Calculated properties

When MgCdSe2 [R3m] is calculated with HSE06@PBE, the computed widest band gap in the vicinity of the Fermi level is 2.137 eV and the computed HOMO-LUMO gap is 2.137 eV.

When IrPtAl₂ [P4/mmm, No. 123] is calculated with DFT-PBE, the density of states within about 0.2 eV of the Fermi energy is 0.239 states/eV per atom and the mean Fermi speed is 8.651 10⁵ m/s.

We ran PET-OMat-S (machine-learned potential) on a free-standing 2D crystal of GeSb₂Te₄ [R3m, No. 160] (layer number N = 1) (remark: doubtful: it includes the strain energy of another functional's geometry) and found that its heat of formation is -0.10 eV atom⁻¹.

When Li₃Sb [Pm-3m, No. 221] is calculated with DFT (LDA), the density of states within about 0.2 eV of the Fermi energy is 0.451 states/eV per atom.